{"compound": "the fcc Cu(001) / 15.6 O atoms per nm² / fcc Cu(001) junction", "system": "listed from the bottom up, close-packed rows parallel", "method": "PBEsol + Landauer transport", "remark": "the same calculation in r2SCAN missed its lab check on sharp joins of pure metals; an idealized interface; its magnetic state is unsure; a lower structure may exist", "RA product [fΩ m²]": 3.22, "mean reflection coefficient for electrons [%]": 78.2, "Landauer conductance per unit area [×10¹⁵ S/m²]": 0.2431}
{"compound": "bcc W(110) / one sheet of graphene / fcc Cu(111) junction", "system": "bottom first, surface-cell ratio 7:9:9, strained no more than 2.6%, each crystal rotated 6° then 0° from the previous one measured between close-packed rows, zigzag rows of the sheet", "method": "LAK + Landauer transport", "remark": "the same calculation in r2SCAN missed its lab check on sharp joins of pure metals; an idealized interface", "RA product [fΩ m²]": 8.18, "⟨R⟩ for electrons impinging from the bottom W lead [%]": 85.3, "1 − T̄ for electrons incident from the upper Cu (T̄ = mean transmission probability) [%]": 90.5, "Landauer conductance per unit area [×10¹⁵ S/m²]": 0.1075}
{"compound": "(0001) hcp Ru/(110) bcc Mo heterojunction", "system": "mean of 3 small samples, listed from the bottom up, matched at 15:14 surface cells, strained by up to 1.4%, each crystal's close-packed rows turned from the last one's by 11°, with about 25% of the atoms exchanged at random between the two interfacial planes", "method": "r²SCAN + Landauer transport", "remark": "this method missed its lab check on sharp joins of pure metals; the mixing is imposed, and needn't be stable", "RA product [fΩ m²]": 0.805}
{"compound": "CsCl-type RuAl(110)/7.9 O atoms per nm²/CsCl-type RuAl(110) junction", "system": "stack order bottom → top, close-packed rows ∥", "method": "PBEsol + Landauer transport", "remark": "the same calculation in r2SCAN missed its lab check on sharp joins of pure metals; an idealized interface; its magnetic state is unsure", "RA product [fΩ m²]": 1.88, "mean reflection coefficient for electrons [%]": 72.0, "Landauer conductance per unit area [×10¹⁵ S/m²]": 0.3822}
{"compound": "fcc Rh Σ3 [1-10] ATGB with (7 7 -11)/(-5 -5 13) planes", "method": "LAK + Landauer transport", "remark": "the same calculation in r2SCAN missed its lab check", "RA product [fΩ m²]": 0.399, "mean probability of electron backscattering into the (7 7 -11) grain for incidence from that grain [%]": 47.2, "mean probability of electron backscattering into the (-5 -5 13) grain for incidence from that grain [%]": 49.1, "Landauer conductance per unit area [×10¹⁵ S/m²]": 1.207}
{"compound": "face-centred cubic Ir(111) / N / face-centred cubic Ir(111) stack with N at 12.1 × 10¹⁴ cm⁻²", "system": "layers listed bottom to top, parallel close-packed rows, the two electrodes aligned", "method": "LAK + Landauer transport", "remark": "the same calculation in r2SCAN missed its lab check on sharp joins of pure metals; an idealized interface", "RA product [fΩ m²]": 1.15, "mean reflection coefficient for electrons [%]": 68.2, "Landauer conductance per unit area [×10¹⁵ S/m²]": 0.5915}
{"compound": "Σ17 (223)[1-10] symmetric tilt grain boundary in rock-salt TiN", "method": "r²SCAN + Landauer transport", "remark": "this method missed its lab check on pure metals' clean boundaries; may not be converged", "RA product [fΩ m²]": 1.13, "mean reflection coefficient for electrons [%]": 59.7, "Landauer conductance per unit area [×10¹⁵ S/m²]": 0.5280}
{"compound": "asymmetric Σ3 (552)/(112)[1-10] tilt grain boundary in CsCl-type NiAl", "method": "r²SCAN + Landauer transport", "remark": "this method missed its lab check on pure metals' clean boundaries; a lower structure may exist", "RA product [fΩ m²]": 0.734, "mean probability of electron backscattering into the (552) grain for incidence from that grain [%]": 43.7, "mean probability of electron backscattering into the (112) grain for incidence from that grain [%]": 43.3, "Landauer conductance per unit area [×10¹⁵ S/m²]": 0.5928}